crystal & symmetry & system & theory & remark & result \\
\hline
substitutional Au at the Σ5(310)[001] symmetric tilt grain boundary in fcc Cu & - & one Au atom per 0.20 nm² of boundary, pulled along its normal at 0 K with the lateral lattice held, 40-site bicrystal 3.6 Å across at its narrowest with boundaries 12 Å apart, strain counted from the clean bicrystal's length, tension positive & DFT (PBEsol) & - & σn at ε = 18% 18.2 GPa; σn at ε = 19.5% 18.7 GPa \\
the reaction SiI2CH3* → CH3* + SiI2* on Si/Ti-terminated Ti5Si3(0001) & - & - & RPBE//rev-vdW-DF2 & not checked against measurements; the program warned about an electronic state & reaction energy relative to isolated adsorbed species, without coadsorbate interactions -0.40 eV \\
PH3/Ge(111):Cl, with each top-layer Ge bonded to a single Cl & - & coverage 0.80 per nm², intact & r2SCAN+rVV10 & - & deformation energy of the substrate 0.00 eV; energy cost of distorting the adsorbate from its free geometry to its adsorbed geometry 0.00 eV; interaction term of the adsorption energy, with adsorbate and surface in their deformed geometries -0.14 eV; ΔEc,nl on adsorption (nonlocal dispersion term) -0.09 eV; ΔZPE_ads 0.02 eV; highest harmonic vibrational frequency of the adsorbate 2405 cm⁻¹ \\
O-site-doped In2O3 (Ia-3) with [F]/([F] + [O]) = 1.04% (4.8×10²⁰ cm⁻³) & - & periodic array of neutral dopants, at the undoped r2SCAN lattice, no spin-orbit coupling & LAK on r2SCAN geometries & not checked against measurements & no. of mobile electrons per dopant atom 1 \\
dissociation of adsorbed AlH(CH3)2Cl into Al(CH3)2Cl* and H* on Al-terminated NiAl(100) & - & - & harmonic transition-state theory on optB88-vdW//rev-vdW-DF2 & the same calculation in rev-vdW-DF2 missed its lab check on barriers & log10 of the reverse reaction rate per site in s⁻¹ at unit coverages and 300 °C 5.3 \\
monoclinic gallium oxide & - & N replacing O next to an O vacancy defect, on the O site with 4 Ga neighbours at a mean 2.01 Å and the O site with 3 Ga neighbours at a mean 1.87 Å, net spin 1 μB at charge 0 and 0 μB at charge -1, in a metastable form at charge 0 & DD-r2SCAN & one charge is never the lowest (negative U) & (0/-) CTL above the VBM 3.09 eV; (0/-) CTL below the CBM 2.45 eV \\
unpassivated (0001) face of hexagonal La2O3 & - & ordered monolayer of the amine C8H19N (R-NH2 → RNH2*, R = octyl), 3.74 molecules per nm², 2 per cell & optB88-vdW on rev-vdW-DF2 geometries & not checked against measurements & ΔE_rxn per molecule (vs uncoated surface + gas, negative if favourable) -1.62 eV \\
clean wz-ZnO(10-10) surface & - & Cl atom (in Cl3Si; bonded to Si; one of 2 alike) of the adsorbed product of the step SiCl3* → SiCl2* + Cl* (earlier: Si2Cl6 dissociates at its bond to SiCl3; SiCl3 = trichlorosilyl), coverage 0.75 per nm² & HSE06 ΔSCF on r2SCAN+rVV10 geometries & not checked against measurements; the product may have lower forms & Cl 2p3/2 XPS chemical shift referenced to the Cl atom bonded to Si in the free Si2Cl6 molecule -2.18 eV \\
amorphous Na2Si2O5 & - & one triplet O2 molecule & transition-state theory on rev-vdW-DF2 on r2SCAN+rVV10 geometries & not checked against measurements; a learned potential made the glass; the search can miss sites where the gas takes an electron or reacts; uncertain by an order of magnitude or more; a real film may be far more permeable; in some cells a lower path may be missing, or one of the path's saddles is unconfirmed, so the barrier may be too low & log10 permeability in mol/(m s Pa) at 25 °C (dilute-gas limit, median of 5 cells) -38.7; log10 permeability in mol/(m s Pa) at 200 °C (dilute-gas limit, median of 5 cells) -30.1; log10 permeability in mol/(m s Pa) at 400 °C (dilute-gas limit, median of 5 cells) -25.7 \\
CH3CH2OH(ads) → CH3CHOH(ads) + H(ads) on Ru(0001) at a CH2CHCH2 precoverage of 2.9 nm⁻² & - & 1.02 nm² cell & harmonic transition-state theory on optB88-vdW//rev-vdW-DF2 & the same calculation in rev-vdW-DF2 missed its lab check on clean surfaces' barriers; any barrier to entering the layer is left out & common logarithm of the reaction probability per surface collision from the gas phase at 300 °C, layer blocking not included -5.7 \\
GaN(0001) with OH (θ = 3/4) and H2O (θ = 1/4) coadsorbed on separate top-layer Ga atoms & - & surface O atom (bonded to H, and to Si of the adsorbate; accepting 2 H bonds from O, donating an H bond to O; 1.4 Å above the adsorbate-free surface's top heavy atom) beside reacted SiMe3Cl (split into C3H10OSi (with OH from the slab, with no bond to the surface) and Cl (on Ga)), coverage 0.95 per nm² & r2SCAN ΔSCF on r2SCAN+rVV10 geometries & its lab check passed, but had no case like this; the slab has an unscreened polarization field; the surface is metastable, as it has a lower form; the slab's own field lowers the top's lines by roughly 0.2 eV against the substrate's; other products may be lower & O 1s core-level binding energy (CLBE, from the surface's pre-adsorption vacuum level, aligned to one measured peak) 536.58 eV \\
bare Ir(111) surface & - & band of the C-H stretch of CH3 bonded to N (the higher in wavenumber of 2 such; 2 modes per cell) at the reacting site after the step SiMe3* → SiMe2* + Me* (earlier: SiMe3(NMe2) dissociates at its bond to NMe2), 1.0 nm² cell & rev-vdW-DF2 & the product may have lower forms & average interatomic distance in the bonds that stretch 1.106 Å \\
nitrogen ingress at the Al/Ru-terminated (110) face of RuAl & - & the most weakly bound atom of an adsorbed layer of 5.3 N atoms/nm² (4 per cell), with the others left on the surface, from its most stable site on the surface to that up to 2.15 Å deep & r2SCAN+rVV10 + harmonic transition-state theory on rescaled rev-vdW-DF2 geometries and vibrations & not checked against measurements; the slab may have a lower magnetic state & common logarithm of the first-order rate constant (s⁻¹) at 200 °C -2.7; common logarithm of the first-order rate constant (s⁻¹) at 300 °C 0.0; common logarithm of the first-order rate constant (s⁻¹) at 400 °C 2.0 \\
fluorine-passivated Si(100)-2×1 surface with a single F on every dimer atom & - & N atom (bonded to 2 C and Sn; one of 3 alike) of intact adsorbed Sn(NMe2)4, coverage 0.85 per nm² & r2SCAN ΔSCF on r2SCAN+rVV10 geometries & not checked against measurements; at best metastable, as a reacted form is lower & N 1s binding energy shift with respect to N bound to 2 C and one Sn in gas-phase TDMASn 1.06 eV; initial-state component of the N 1s chemical shift with respect to N with one Sn and 2 C neighbours in tetrakis(dimethylamido)tin(IV) vapour 2.16 eV; final-state (screening) part of the N 1s shift relative to N bonded to 2 C and Sn in gaseous Sn(NMe2)4 -1.10 eV \\
bare tetragonal SrTiO3(001), TiO2-ended & - & ordered monolayer of the amine C12H27N (R-NH2 → RNH2*, R = dodecyl) & r2SCAN+rVV10 on rev-vdW-DF2 geometries & not checked against measurements; a small difference, which magnifies errors & ΔE per added molecule (3.30 → 4.95 molecules/nm², ΔE < 0 favorable) -1.8 eV \\
the aqueous cleavage of the Zr-O bond of Zr(OSiH3)2(OH)-OSiH3 (a cluster model of a silicate of Zr) by F⁻ & - & 3 further explicit waters, etchant at 1 mol/L, a path on which the metal first binds the new group & PBE0-D3(BJ)/SMD//B3LYP-D4 & this method missed its lab check; the metal has fewer neighbors than in many solids, so may react far more easily than its film; the metal may hold too few waters; ωB97M-V's barriers on metals are below measured ones; forms with a further bridge, which can be much lower, were left out & activation free energy at 25 °C (largest rise from the reactants or any earlier minimum) 47.7 kJ mol⁻¹; log₁₀(k_TST/s⁻¹) per bond (25 °C, [etchant] = 1 M) 4.4 \\
amorphous In-Ga oxide (In:Ga = 2:1) & - & defect-free, quenched sample 4 & HSE06 ΔSCF on r2SCAN geometries & such values missed their lab check; a learned potential made the glass & shift of the mean ΔBE (O 1s − In 3d) from its value in crystalline In2O3 -0.05 eV; offset of the mean oxygen 1s minus gallium 2p binding-energy difference from the crystalline beta-Ga2O3 value -0.42 eV \\
Si3N4/Al0.25Ga0.75N (polar faces) & - & N atom (bonded to 3 Si at 1.64 to 1.70 Å; 4.6 Å from the defect's centre; 3.7 Å into the amorphous Si3N4 from the interface at the N face (000-1) of Al0.25Ga0.75N) at an N vacancy (charge +1; 0.8 Å into the Al0.25Ga0.75N from the interface at the N face (000-1) of Al0.25Ga0.75N) in a stack & HSE06 ΔSCF & atoms' shifts narrowly missed their lab check; one small model of the interface & ΔEB(N 1s) relative to the same atom in the defect-free system 0.20 eV \\
Ti at the coincidence-site-lattice interface Rh(111)/bcc Ta(110) & - & one solute atom per 0.75 nm², matched at 6:5 surface cells, rotated by 19.5°, Ta strained by -0.4% and -2.4% & r2SCAN meta-GGA & not checked against measurements; an idealized interface, with no sites tried inside the Ta; the host has moments that may be an artifact; the conductor would break within itself first & FS segregation energy on the Ta side of the fracture (reference: substitutional solute in bulk Rh, negative = bound) 3.00 eV \\
perovskite CaTiO3 with 1 Na for Ca and 1 Nb for Ti in 8 formula units & - & one quasi-random cell, stress-free & HSE06 on r2SCAN+rVV10 geometries & not checked against measurements; the perovskite cell's tilts and polarity may come from its cation order & formation energy relative to 0.875 perovskite CaTiO3 + 0.125 perovskite NaNbO3 20.8 meV per formula unit \\
fluorinated anatase TiO2(101), with 5.2 terminal F and 5.2 bridging F per nm² & - & recoil ejection of TiF from the surface, kick along the outward normal to the group TiF as a whole with ligands that it shared with its neighbours, which has 5 Ti-O and 1 F-Ti bonds to the surface and whose Ti lies 2.80 Å below the highest atom, 1.16 nm² cell at 0 K, one trajectory after a recoil of 24.8 eV, the departing fragment being the kicked atoms with any ligands that hung on them, less any that have broken away & r2SCAN molecular dynamics & - & backward pull on the departing fragment at 58.51 fs 3.54 eV/Å; backward pull on the departing fragment at 73.94 fs 2.02 eV/Å; backward pull on the departing fragment at 89.27 fs 2.59 eV/Å; backward pull on the departing fragment at 109.56 fs -0.14 eV/Å; backward pull on the departing fragment at 130.07 fs -0.29 eV/Å \\
C on Si's site near the interface of nitrided SiO2 on 4H-SiC(11-20) & - & 2.3 Å into the 4H-SiC from interface 1 & TASK & one site in one model; the same calculation in HSE06 missed its lab check & thermodynamic charge-state transition energy (0/-2) measured from the valence band top of 4H-SiC 2.96 eV \\
monoclinic HfO2 & P21/c & vacancy of O next to a vacancy of O, on the O site with 3 Hf neighbours at a mean 2.08 Å and the O site with 3 Hf neighbours at a mean 2.08 Å, net spin 1 μB at charge +3 and 0 μB at charge +2 & HISS & the pair isn't bound at some charges; this method missed its lab check & (3+/2+) CTL above the VBM 3.91 eV; (3+/2+) CTL below the CBM 2.67 eV \\
rhombohedral YOF & R-3m & Ir on Y's site & HSE06 hybrid DFT & spin-orbit coupling matters here, and is left out; less sure for a partly filled d or f shell; the host's gap may be too narrow & (2+/0) CTL above the VBM 2.44 eV; (2+/0) CTL below the CBM 4.20 eV; (0/-) CTL above the VBM 3.12 eV; (0/-) CTL below the CBM 3.52 eV; (-/2-) CTL above the VBM 3.85 eV; (-/2-) CTL below the CBM 2.79 eV \\